orthorhombic Cs$_3$Rb$_3$Cl$_3$IBr$_2$ in Cmm2, #35 by DFT (PBE) (remark: doubtful: it includes the strain energy of another functional's geometry) → ΔE$_{mix}$ vs. P4mm CsRbClBr and P4mm CsRbClI 3.774 meV per atom